Computed values

| Compound | Space group | Theory | Longitudinal speed of sound in a polycrystal [km/s] | Transverse speed of sound in a polycrystal [km/s] | Elastic Debye temperature [K] |
|---|---|---|---|---|---|
| Al3InSb4 | P-43m | PBEsol | 4.308 | 2.382 | 252.8 |